Simulation summary

B3LYP gives AlIn$_3$P$_4$ in Cm, #8 (remark: doubtful: it includes the strain energy of another functional's geometry) a ΔH$_{mix}$ relative to InP (P63mc) and AlP (P63mc) of 20.03 meV/atom.